Calculated properties

amorphous SiO2 with 4.1 OH per nm², reaction O-H* + O-Sn(iPr)(NMe2)2* → (O)2Sn(iPr)(NMe2)* + HNMe2 (later ligand exchange; following O-H* + Sn(iPr)(NMe2)3 → O-Sn(iPr)(NMe2)2* + HNMe2; the grafted Sn is bonded to one O of the surface), 1.45 nm² cell by r²SCAN+rVV10 (remark: may be largely strain; one patch of a glass that a learned potential made) => highest occupied level of the slab relative to the vacuum level after the reaction and removal of any gaseous product -5.41 eV, slab ε_LUMO referenced to the vacuum level (after the step, any evolved gas removed) -2.03 eV, shift in the cell's dipole toward the vacuum after the step and purge of any gaseous product, referenced to the pre-step surface -0.44 e Å